Calculated properties

crystal, space group, case, method, remark, result, experimental value
CoAl, P-6m2, -, PBEsol, without LO-TO splitting, highest Γ-point phonon frequency 401 cm-1, -
LiBiO3, R-3c, -, LDA (VWN), -, electron effective mass 0.53 m₀, -
Ga2Sb2S3Te3, Cm, -, PET-OMat-S+D3(BJ) (machine-learned potential), -, mean atomic volume 27.2 Å³ per atom, -
α-Ga2O3, R-3c, -, LAK, -, calculated minimum direct band gap 3.578 eV, smallest direct gap 5.3 eV (α (corundum))
PbZrO3, Amm2, -, r2SCAN, -, energy relative to the Pm-3m phase -47.78 meV per atom, -
InSbSeTe2, R3m, -, PBE+D3(BJ), -, mass density 6.528 g/cm^3; mean nearest-neighbour (NN) spacing 2.931 Å; a-axis length 4.183 Å; c-axis lattice parameter 28.74 Å; mean In-site bond distance (CN = 6) 2.913 Å, -
GeSSe, P3m1, (0001) plane strained biaxially by -0.8%, SevenNet-l3i5+D3(BJ) (machine-learned potential), -, mean atomic volume 20.1 Å³ per atom, -
In2B3As5, Fmm2, at 0.5 GPa, rev-vdW-DF2, -, a-axis length 6.745 Å; cell parameter along the b axis 18.90 Å; c-axis lattice parameter 6.561 Å; mass density 5.057 g/cm^3; mean nearest-neighbour (NN) spacing 2.080 Å; As-site bond distance averaged over the first neighbor shell 2.000 Å, -
CuAu-ordered GaAlAs2, -, (001) plane strained biaxially by -1%, GFN1-xTB (tight binding), -, E_strain 1.218 meV per atom; average of the two in-plane principal stresses (tension taken as positive) -0.870 GPa, -
W3NbGe2Si6, C2/m, -, SevenNet-l3i5 (machine-learned potential), -, bulk elastic modulus 205 GPa, -
SnSi7C8, P3m1, -, SevenNet-0 (machine-learned potential), -, G_VRH 109.3 GPa; VRH Young's modulus 275.6 GPa; elastic stiffness c11 334.6 GPa; elastic stiffness c12 121.2 GPa; elastic stiffness c13 105.8 GPa; elastic stiffness c33 400.0 GPa, -
diamond-cubic Ge, Fd-3m, -, GFN1-xTB (tight binding), -, energy relative to the P43212 phase -149.9 meV per atom, -
CuGaSeTe, -, 2D form, WC, -, D(E) averaged from about 0.2 eV below to about 0.2 eV above EF 0.524 states/eV per atom, -
TaNb3VN5, R3m, -, PET-MAD-S 1.6 (machine-learned potential), -, bulk elastic modulus 250 GPa, -
EuZnSiSe4, Ama2, -, LDA, -, mean atomic volume 23.6 Å³ per atom, -
AlIn2Ga3N6, Cm, uniaxial [100] strain of +1.5%, WC, -, hole conductivity effective mass (directional harmonic mean) 0.317 m₀, -